DFT results

formula, case, functional, remark, shortest adsorbate–surface N–Au distance [Å]
atomic N adsorbed on bare Au(111), coverage 0.86 per nm², vdW-DF2, the real surface's reconstruction is left out, 2.11